DFT results

We ran LDA on the (110) surface of TiPdCuIn (F-43m) (8.9 Å film) and found that its calculated bandgap energy is 0.0 eV.
We ran r²SCAN on the (010) surface of Y4ZnGa3 (Imm2) (4.3 Å film) and found that its mean nearest-neighbour distance is 2.713 Å, its vertical distance between the film's topmost and bottommost nuclei is 2.945 Å and its closest atom–atom distance is 2.527 Å.
We ran r²SCAN on intermetallic LaPd4Hg (F-43m) and found that its V/N is 19 A^3/atom.
We ran LDA on a neutral Nb vacancy defect (10-fold site) in a sheet of niobium selenide (Nb3Se2) (in the niobium-rich limit, using a cell of 45 atoms) (remark: doubtful: it includes the strain energy of another functional's geometry) and found that its ΔE_f is 2.3 eV.
When Ba4H4Se4I3Br (Cm) is calculated with PBEsol+D3(BJ), the electron effective mass m* is 0.40 mₑ.
When intermetallic WCo (P63/mmc) is calculated with PBEsol, the formation energy from the elements is 0.0 eV/atom.
We ran r²SCAN on an Al substitutional on Ge (site 1 of 2) in CuInGe2O6 (R3) (site fraction 1/8) and found that its lattice parameter along the a axis is 5.139 Å, its length of lattice vector c is 13.13 Å, its average of the 6 shortest interatomic distances from the doping site is 1.938 Å and its relative variation of the volume per atom is -1.202 %.
When strontium gallium sulfide (SrGa2S4) (I422) is calculated with DD-r2SCANH, the absorption edge at α = 10 μm⁻¹ is 5.309 eV, the power reflection coefficient at 589 nm is 14.10 %, the refractive index at a wavelength of 589 nm is 2.203, the absorption index k at 589 nm is 0.000, the refractive index at a wavelength of 193 nm is 3.043 and the absorption index k at 193 nm is 1.140.
We ran HISS on the (0 0 1) facet of cadmium diarsenide (CdAs2) (P41212) (slab thickness = 5.1 Å) and found that its VBM depth below vacuum is 5.1 eV.
We ran rVV10 on a Se substitutional on S (site 1 of 8) in tantalum tungsten molybdenum sulfide (TaW2MoS8) (Cm) (site fraction 1/32) (remark: doubtful: it relaxed to a cell whose proportions differ from the given one's by over 8%) and found that its mean density of states in a window of roughly ±0.4 eV centred on E_F is 0.273 states/eV per atom.
When the (1 1 0) facet of intermetallic Ti3TaNb (C2/m) (slab thickness = 12.8 Å) is calculated with PBEsol, the γ_surf is 2.3 J m-2.
We ran PBEsol on the (110) surface of Ta5Mo4Pt (P4/mmm) (4.6 Å film) and found that its mean density of states in a window of roughly ±0.2 eV centred on E_F is 1.102 states/eV per atom.
When a neutral Ti vacancy defect (site 1 of 3) in intermetallic Ti5MoCo4 (P4/mmm) (40-atom host supercell, chemical potentials taken from the elemental phases) is calculated with BEEF-vdW, the ΔE_f is 2.3 eV.
We ran rev-vdW-DF2 on In2CdGeSe4 (I-42m) and found that its highest Gamma-point phonon wavenumber of the calculated cell is 248.9 cm-1.
We ran MACE-MPA-0 (machine-learned potential) on intermetallic CoAg3Zn4 (P4/mmm) and found that its formation energy from the elements is 0.0 eV/atom.
We ran mBJ on HgZn4SSe4 (F222) and found that its absorption edge at α = 10 μm⁻¹ is 2.731 eV, its power reflection coefficient at 589 nm is 22.34 %, its refractive index at a wavelength of 589 nm is 2.780, its absorption index k at 589 nm is 0.173, its refractive index at a wavelength of 193 nm is 2.702 and its absorption index k at 193 nm is 1.869.
When a Cu substitutional on Zn (site 1 of 2) in Zn2SnSiAs4 (I-4) (site fraction 1/8) is calculated with HSE06 (remark: doubtful: it includes the strain energy of another functional's geometry), the substitutional energy is 1.2 eV.
We ran r2SCAN+D3(BJ)-ATM on the (1 0 1) facet of intermetallic ZrTiPd (P4/mmm) (slab thickness = 12.2 Å) and found that its γ_surf is 2.3 J m-2.
When neutral Hf on the Zr site (site 1 of 2) in Hf3Zr2C3N2 (P1) (30-atom simulation cell) is calculated with r2SCAN+SOC, the mean density of states in a window of roughly ±0.4 eV centred on E_F is 0.209 states/eV per atom.
When scandium indium gallium oxide (ScInGa2O6) (Imm2) is calculated with PBEsol, the formation energy from the elements is -2.3 eV/atom.
When a neutral Ni-on-Pd antisite (next to 4 Fe, 3 Ni, 3 Pd and 2 Pt) in Fe3PtPd3Ni5 (Pm) (24-atom cell, from the pure elements) is calculated with HSE06 (remark: doubtful: it includes the strain energy of another functional's geometry), the ΔE_f is 0.0 eV.
When the (1 1 0) facet of KIn2ClBr2 (I4/mmm) (slab thickness = 12.9 Å) is calculated with optB86b-vdW, the VBM depth below vacuum is 4.9 eV.
We ran r²SCAN on In3BP4 (Pmm2) and found that its formation energy from the elements is -0.2 eV/atom.
We ran r²SCAN on a neutral Sn vacancy defect in calcium tin oxide (Ca6Sn2O) (Fm-3m) (36-atom simulation cell) (remark: doubtful: the moment doesn't fit the electron count, so bands are partly filled on this k-mesh) and found that its total spin moment per cell is 1.5 μB and its maximum atom-resolved spin moment is 0.021 μB.